DFT results

crystal & space group & case & theory & result \\
\hline
Sr2GeSe4 & P21 & - & r2SCAN+rVV10 shifted to the HSE06 gap & theoretical optical absorption onset relative to E$_{g}$ 0.05 eV; direct-transition absorption onset at α = 10 × 10⁴ cm⁻¹ 3.21 eV; optical absorption coefficient for vertical transitions at a wavelength of 589 nm 0.00 per μm; ideal PCE at 0.5 μm absorber thickness (direct transitions only) 9.1 % \\
LiMn3(HSeO3)6(SeO3)2 & R-3 & - & r2SCAN+U & m(Mn) 3.34 μB \\
MgTa$_{6}$C$_{3}$S$_{6}$ & C2/m & - & r²SCAN & magnesium electric field gradient (V$_{zz}$) -0.52 ×10²¹ V/m²; η$_{Q}$(Mg) 0.05; size of the Mg NMR quadrupolar coupling C$_{Q}$ 2.48 MHz; highest NQR transition frequency for Mg 0.745 MHz \\
Th$_{3}$Sb$_{4}$ & I-43d & 121Sb Mössbauer spectrum & r2SCAN+rVV10 & Sb IS vs. InSb 0.90 mm/s; electric quadrupole interaction parameter eQV_zz for antimony 1.34 mm/s; antimony electric field gradient (V$_{zz}$) -3.06 ×10²¹ V/m²; η$_{Q}$(Sb) 0.00 \\